DFT results

NiCo8Nb3 in #156, at 12 GPa; PBEsol+DMFT; computed VBM–CBM gap 0.00 eV
FePS4 in #12; PBEsol+SOC; density of states within about 0.2 eV of the Fermi energy 0.344 states/eV per atom; highest spin magnetic moment among all atomic sites 0.998 Bohr magnetons; magnitude of the largest atomic orbital magnetic moment 0.043 Bohr magnetons
Cd3STe2 in #44, -3% biaxial strain in the (001) plane; SOGGA; total energy per atom referenced to zero strain 8.044 meV per atom; ⟨σ_∥⟩ (tension positive) -1.370 GPa
Cu2HgSnS2Se2 in P1, at 2 GPa; HSE06; computed min. direct gap 0.486 eV
CuAsS4 in #12; r2SCAN+D3(BJ); mean distance between the S site and its first-shell neighbors 2.347 Å
Mg4Au3In in R-3m; PBEsol; density of states within about 0.2 eV of the Fermi energy 0.277 states/eV per atom
K2SF2Cl4 in #139, on the lattice of K2SeF2Cl4; HSE06; electron band mass 0.88 m0
SnSeO5 in #15, at 6 GPa; DSH; computed min. direct gap 5.569 eV; median optical transition energy 13.14 eV
ordered CdS0.25Se0.25Te0.5 in #115; HSE06; computed min. direct gap 1.433 eV
Cd2PbSeTe2 in #8; r2SCAN; cell volume per atom 36.4 Å³/atom
ordered CuSn0.5Si0.5Cl6 in #2; PBEsol; magnetic moment per atom 0.12 Bohr magnetons per atom
Al3Ni2Cr in #123, -2% biaxial strain in the (001) plane; r2SCAN (remark: not the ground state); lattice strain perpendicular to the (001) planes 2.889 %
OsCl4 in #65; PBE0; magnetic moment per atom 0.00 Bohr magnetons per atom
CrMn2Fe in Fm-3m; r2SCAN (remark: doubtful); density of states within about 0.2 eV of the Fermi energy 0.629 states/eV per atom; avg. Fermi velocity v_F 1.612 10⁵ m/s; spin polarization near E_F 88.07 %; highest spin magnetic moment among all atomic sites 3.293 Bohr magnetons
ordered Zn0.875Hg0.125Se0.875Te0.125 in #156; OFR2 (remark: doubtful: it includes the strain energy of another functional's geometry); formation energy per atom -0.62 eV per atom
InPd3 in #225; optB86b-vdW; cell volume per atom 16.1 Å³/atom
ordered GaTe0.625Se0.375 in #6, Pm order with 19% unlike pairs; PET-OMat-S+D3(BJ) (machine-learned potential); formation energy per atom -0.38 eV per atom
Ga2NiP3 in #8; AM05; density of states within about 0.4 eV of the Fermi energy 0.505 states/eV per atom
CO2 in #225; RPA@r2SCAN; total energy with respect to the Cc structure 3264 meV per atom
Pd9MnTa2 in #139, +2.4% uniaxial strain along [100]; HSE06 (remark: not the ground state); density of states within about 0.4 eV of the Fermi energy 0.384 states/eV per atom; spin polarization near E_F 13.38 %; highest spin magnetic moment among all atomic sites 4.572 Bohr magnetons; σ (uniaxial, tension positive) 5.127 GPa
Al3Ti5 in #140; PBEsol; formation energy per atom -0.27 eV per atom
NiCo2La6 in #162; LDA; computed VBM–CBM gap 0.00 eV
Pd3Au2Y3 in #189; r2SCAN; formation energy per atom -0.95 eV per atom
ZnCuRuMg in #47; PBEsol; cell volume per atom 13.6 Å³/atom
SnCoMnHf in #216; HSE06; ν_VRH 0.223; longitudinal acoustic velocity (polycrystalline average) 5.571 km/s; polycrystalline transverse sound velocity 3.327 km/s; Debye temperature derived from elastic moduli 446.4 K
CrAlF6 in R-3; r2SCAN; highest spin magnetic moment among all atomic sites 2.738 Bohr magnetons
Ga4Nb3Ti in #25; BEEF-vdW; computed VBM–CBM gap 0.00 eV
NaVF3 in Imma; HSE06; highest spin magnetic moment among all atomic sites 2.716 Bohr magnetons
RuMo7 in #229, on the lattice of V7Ru; r2SCAN; bulk modulus 507 GPa
Au3Cu5Co2Fe2 in #8, -0.5% biaxial strain in the (001) plane; PBEsol; cell volume per atom 12.7 Å³/atom
KIrSe2 in P-3m1; mBJ; hole effective mass (harmonic mean over directions) 1.052 m0
Fe2P2O7 in C2/m, +1% uniaxial strain along [010]; r2SCAN; highest spin magnetic moment among all atomic sites 3.694 Bohr magnetons